## α-cristobalite SiO2(101) with 4.9 single silanols per nm², band of the umbrella of CH3 bonded to N (2 modes per cell) at the reacting site after the step O-Hf(C5H5)(NMe2)2* → O-HfH(C5H5)(NMe2)* + MeN=CH2 (earlier: HfCp(NMe2)3 binds at O-H and loses NMe2 as HNMe2), 1.6 nm² cell
PBEsol results
remark: not checked against measurements; the product may have lower forms; rough, from few k-points
infrared intensity (per cell, summed over both in-plane directions): 6.4 km/mol

## otherwise Cl-passivated Si(001)-(2×1) surface, band of the Si-Se stretch of SeH bonded to Si (mixed with the motion of the slab's own bonds; one mode per cell) at the reacting site after the step H2Se(g) → SeH* + H* (at the two atoms of one dimer (bare Si and bare Si)), 2.4 nm² cell
r2SCAN+rVV10 results
remark: not checked against measurements; this method's intensities are noisy on Si and Ge, and weak ones by twofold or more; the product may have lower forms
infrared intensity (per cell, field normal to the surface): 5.2 km/mol